{"formula": "AgSbS₂", "sg": "P2/c", "case": "(001) face, 10.8 Å slab", "xc": "r2SCAN", "surface energy per unit area [J/m2]": 0.19}
{"formula": "Pd25Ge9", "sg": "P-3", "case": "Pt substituting for Pd (next to 3 Ge and 9 Pd), 1 in 25", "xc": "vdW-DF-cx", "remark": "doubtful: it includes the strain energy of another functional's geometry", "substitutional energy [eV]": 0.19}
{"formula": "PbSnS2", "sg": "C2/m", "case": "neutral Sn vacancy (site 1 of 3), 48-atom cell, from the pure elements", "xc": "PBEsol", "formation energy E_f [eV]": 1.09}
{"formula": "beta-Ga₂Se₃", "experimental value": "band gap 1.96 eV (β, 300 K, indirect, electroabsorption)", "xc": "CAM-B3LYP", "theoretical largest gap near E_F [eV]": 4.637, "theoretical energy gap between occupied and unoccupied states [eV]": 4.637}
{"formula": "m-HfO₂", "case": "point defect Y(Hf), doped with 25% yttrium", "xc": "PBEsol", "lattice parameter along the a axis [Å]": 5.209, "unit-cell parameter b [Å]": 5.216, "lattice constant c [Å]": 5.307, "average nearest-neighbor distance at the 7-coordinate dopant site [Å]": 2.266, "ΔV_atom/V_atom [%]": 5.002}
{"formula": "Li4OBr2", "sg": "I4/mmm", "case": "(100) surface, 3.9 Å film", "xc": "rMS-RPBEl", "electron affinity χ [eV]": 1.29}
{"formula": "Sc₄HfTiO₁₀", "sg": "Cm", "case": "point defect Cd(Sc) (site 1 of 4), substitution level 1/12", "xc": "PBEsol", "substitutional energy [eV]": 8.59}
{"formula": "TiIrAl₃", "sg": "Pm3̄m", "xc": "PBEsol+DMFT", "largest paramagnetic-state d-shell local moment at long times [μ_B]": 0.616, "largest equal-time local magnetic moment of any d shell [μ_B]": 1.756}